DFT results

| compound | space group | system | method | remark | formation energy [eV] |
|---|---|---|---|---|---|
| cubic Au1 In1 Sb1 | F-43m | neutral Sb vacancy (V_Sb), 48-atom cell, chemical potentials of the pure elements | DFT-PBEsol | doubtful | -0.18 |
| tetragonal Ru1 Sn4 Zn1 | I4/mcm | neutral Sn-on-Zn antisite (Sn_Zn), 24-atom cell, chemical potentials of the pure elements | DFT-r2SCAN | - | 1.70 |
| tetragonal As3 Ca2 Mn1 Ni4 | P-4m2 | neutral Ni vacancy (V_Ni) (site 2 of 3), 30-atom cell, chemical potentials of the pure elements | SOGGA11 | not the ground state; doubtful: it includes the strain energy of another functional's geometry | 0.83 |
| tetragonal Ag3 Al4 Ga1 La2 | P-4m2 | neutral Al-on-La antisite (Al_La), 30-atom cell, chemical potentials of the pure elements | r2SCAN+SOC | doubtful: it includes the strain energy of another functional's geometry | 3.76 |
| InGa3N2As2 | Pm | neutral Ga vacancy (site 1 of 3), 32-atom cell, from the pure elements | DFT-PBEsol | - | 1.46 |
| BeHgGeSe4 | I-4 | neutral Hg vacancy, 35-atom cell, from the pure elements | vdW-DF2 | doubtful: it includes the strain energy of another functional's geometry | 0.89 |
| trigonal ordered Sn0.5Ge0.5Se0.5Te0.5 | P3m1 | neutral interstitial Ge (Ge_i), 48-atom cell, chemical potentials of the pure elements | DFT (LDA) | doubtful: it includes the strain energy of another functional's geometry | 1.92 |
| cubic Ca3 Ni4 Si4 | I-43m | neutral Si-on-Ni antisite (Si_Ni), 33-atom cell, chemical potentials of the pure elements | optB86b-vdW | doubtful: it includes the strain energy of another functional's geometry | 1.12 |
| Nb2MoCu | P4/mmm | neutral Mo-on-Nb antisite, 32-atom cell, from the pure elements | r2SCAN+D3(BJ)-ATM | - | 0.45 |
| Ge5S2Se2Te | Cm | neutral Ge vacancy (next to 4 S, 1 Se and 1 Te), 30-atom cell, from the pure elements | mBEEF | doubtful: it includes the strain energy of another functional's geometry | -0.14 |
| Ta3NbC2N2 | P3m1 | neutral N vacancy (next to 4 Ta), 32-atom cell, from the pure elements | AM05 | doubtful: it includes the strain energy of another functional's geometry | 2.72 |
| tetragonal Ag2 Ti3 | I4/mmm | neutral Ti-on-Ag antisite (Ti_Ag), supercell size: 25 atoms, chemical potential limit: Ag-rich | DFT (LDA) | doubtful: it includes the strain energy of another functional's geometry | 0.74 |
| Ga4Al3AsSb6 | P1 | neutral Ga vacancy (site 4 of 4), 42-atom cell, from the pure elements | OFR2 | doubtful: it includes the strain energy of another functional's geometry | 2.47 |
| triclinic Al3 In3 P4 Sb2 | P1 | neutral P vacancy (V_P) (site 3 of 4), 48-atom cell, chemical potentials of the pure elements | DFT-r2SCAN | doubtful | 3.26 |
| monoclinic Ag3 Bi1 Te4 | C2/m | neutral Te vacancy (V_Te) (next to 4 Ag and 2 Bi), 24-atom cell, chemical potentials of the pure elements | PET-OMat-S (machine-learned potential) | - | 0.80 |
| Sr2Ag3AlSn4 | P-4m2 | neutral Ag vacancy (5-fold site), 30-atom cell, from the pure elements | PET-MAD-S 1.6 (machine-learned potential) | - | 0.32 |
| rhombohedral Al2 C3 Nb2 Ti3 | R-3m | neutral Ti vacancy (V_Ti) (6-fold site), 40-atom cell, chemical potentials of the pure elements | PET-OMat-S (machine-learned potential) | - | 6.54 |
| tetragonal Ca1 La2 N1 Sb1 | P4/mmm | neutral N vacancy (V_N), 40-atom cell, chemical potentials of the pure elements | PET-MAD-S 1.6 (machine-learned potential) | - | 4.03 |
| monoclinic ordered W0.5Mo0.5S1.5Te0.5 | Pm | neutral Mo-on-W antisite (Mo_W) (next to 5 S and 1 Te), 24-atom cell, chemical potentials of the pure elements | HSE06+D3(BJ) | doubtful: it includes the strain energy of another functional's geometry | -0.28 |
| trigonal In1 N6 Sc4 Y1 | P-3m1 | neutral H in an interstitial position (H_i), 36-atom cell, chemical potentials of the pure elements | DFT-r2SCAN | - | 0.94 |
| rhombohedral ordered ZnS0.25Te0.75 | R3m | neutral Zn vacancy (V_Zn) (site 4 of 4), 32-atom cell, chemical potentials of the pure elements | rev-vdW-DF2 | doubtful: it includes the strain energy of another functional's geometry | 1.87 |
| trigonal Ba3 Fe2 O9 Ru1 | P-3m1 | neutral Fe vacancy (V_Fe), 30-atom cell, chemical potentials of the pure elements | DFT-HSE06 | doubtful: it includes the strain energy of another functional's geometry | 6.37 |
| MgZn5S4Se2 | P3m1 | neutral S vacancy (site 2 of 4), 36-atom cell, from the pure elements | DFT-HSE06 | doubtful: it includes the strain energy of another functional's geometry | 4.01 |
| tetragonal ordered YTa0.5Nb0.5Si | P-4m2 | neutral Y vacancy (V_Y), 24-atom cell, chemical potentials of the pure elements | r2SCAN+SOC | doubtful: it includes the strain energy of another functional's geometry | 3.36 |